DFT results

Crystal, Symmetry, System, Theory, Remark, Result
carbon (C), "R3̄m, No. 166", -0.5% uniaxial strain along [0001], GFN1-xTB (tight binding), -, "energy relative to the unstrained cell 0.017 meV/atom; uniaxial stress, positive in tension -0.141 GPa"
V₅AuC₂, "Immm, No. 71", -, PET-MAD-S 1.6 (machine-learned potential), without LO-TO splitting, top optical phonon 660 cm⁻¹
YTi₂Co₃, "P4/mmm, No. 123", on the lattice of YHf2Co3, DFT-PBEsol, -, calculated band gap 0.0 eV
MgSc₃O, "Cmcm, No. 63", -, SevenNet-0 (machine-learned potential), doubtful: it relaxed to a cell whose proportions differ from the given one's by over 8%, energy of formation -1.3 eV per atom